Simulation summary

Task: estimate the PET-OMAD-S (machine-learned potential) result for the (100) tetragonal tungsten(VI) oxide surface (P4/ncc) (13.4 Å film).
Answer: surface energy σ 0.9 J/m^2

Task: estimate the MACE-MPA-0 (machine-learned potential) result for an Al substitutional on Si in rhombohedral ordered RuGe0.75Si0.25 (R3) (1 in 4).
Answer: substitution energy -0.1 eV

Q: What does GGA-PBEsol give for monoclinic ordered Al0.5Ga1.5O3 (Cm)?
A: The cell parameter a is 12.15 angstrom, the lattice parameter b is 3.006 angstrom, the unit-cell parameter c is 5.775 angstrom, the ρ is 5.390 g/cm^3, the mean nearest-neighbour distance is 1.857 angstrom and the lattice parameter β (conventional cell) is 104.0 °.

Task: estimate the r²SCAN result for In3NPAs (P3m1).
Answer: density of electronic states g(E) within roughly 0.4 eV on either side of the Fermi level 0.088 states/eV per atom

Q: What does GGA-PBE give for a Bi substitutional on Mo in rhombohedral TaWMoN3 (R3) (1 in 4)?
A: The density of electronic states g(E) within roughly 0.4 eV on either side of the Fermi level is 0.414 states/eV per atom.

Task: estimate the PBE+D3(BJ) result for the (11-20) face of trigonal Cs2SnF6 (cesium hexafluorostannate) (P-3m1) (9.4 Å film).
Answer: ionisation energy 7.7 eV

Q: What does revPBE give for a two-dimensional structure of ordered TaTe1.25S0.75 (remark: doubtful: it includes the strain energy of another functional's geometry)?
A: The enthalpy of mixing from the two-dimensional end members TaS2 and TaTe2 of the same structure type is -13.57 meV/atom.

Q: What does GGA-PBEsol give for LiNbO3-type zinc metastannate (remark: doubtful)?
A: The low-frequency dielectric constant is 16.